With PBE, we obtain for PdNi2 [C2/c] (biaxially strained by +1.6% in the (010) plane) a magnetic moment of 0.6 Bohr magnetons per atom.